DFT results

compound	system	theory	remark	upper-limit estimate of log10(k∞ / s⁻¹) at T = 200 °C	upper-limit estimate of log10(k∞ / s⁻¹) at T = 300 °C	upper-limit estimate of log10(k∞ / s⁻¹) at T = 400 °C
the gas-phase reaction Ru(CO)4(CNMe) → Ru(CO)3(CNMe) + CO	CNMe: methyl isocyanide	a collision-limit estimate on ωB97M-V//PBE0-D3(BJ)	not checked against measurements	4.6	7.0	8.7
the gas-phase reaction Hf(NMe2)3(OEt) → Hf(NMe2)2(OEt) + NMe2	-	a collision-limit estimate on PBE0-D3(BJ)	not checked against measurements	-21.5	-14.3	-9.3
gas-phase reaction PtCl2(cod) → PtCl2 + cod	cod: 1,5-cyclooctadiene	a collision-limit estimate on ωB97M(2)//PBE0-D3(BJ)	not checked against measurements; spin-orbit coupling is treated only roughly	-18.2	-11.7	-7.1
gas-phase reaction Ga(CH2tBu)Cl2 → GaCl2 + CH2tBu	-	a collision-limit estimate on ωB97M-V//PBE0-D3(BJ)	not checked against measurements	-13.9	-7.9	-3.7
the gas-phase reaction BH3(PH3) → BH3 + PH3	-	a collision-limit estimate on PBE0-D3(BJ)	not checked against measurements	4.3	6.5	8.0
gas-phase reaction SiMe3(OSiH3) → SiMe2(OSiH3) + Me	-	a collision-limit estimate on CCSD(T)//PBE0-D3(BJ)	not checked against measurements	-24.3	-16.8	-11.5
the gas-phase reaction RhI → Rh + I	-	a collision-limit estimate on ωB97M(2)//PBE0-D3(BJ)	not checked against measurements; spin-orbit coupling is treated only roughly; a ground state's spin is unsure	-16.9	-11.5	-7.6
gas-phase reaction RhCp(C2Me2)(CO) → RhCp(CO) + butyne	C2Me2: 2-butyne, butyne: 2-butyne	a collision-limit estimate on r2SCAN-D4//PBE0-D3(BJ)	not checked against measurements; the program warned about an electronic state; a ground state's spin is unsure	-3.0	0.8	3.4
gas-phase reaction BiF2 → BiF + F	-	a collision-limit estimate on ωB97M-V//PBE0-D3(BJ)	not checked against measurements; spin-orbit coupling is treated only roughly	-24.7	-17.7	-12.8
the gas-phase reaction Ga(iPr-amd) → Ga + iPr-amd	iPr-amd: N,N'-diisopropylacetamidinato	a collision-limit estimate on ωB97M-V//PBE0-D3(BJ)	not checked against measurements	-22.5	-15.7	-10.8
gas-phase reaction AuMe(OH2) → AuMe + H2O	-	a collision-limit estimate on ωB97M(2)//PBE0-D3(BJ)	not checked against measurements	8.1	9.4	10.4
gas-phase reaction AsH2Cl → AsH2 + Cl	-	a collision-limit estimate on CCSD(T)//PBE0-D3(BJ)	not checked against measurements	-16.5	-10.8	-6.8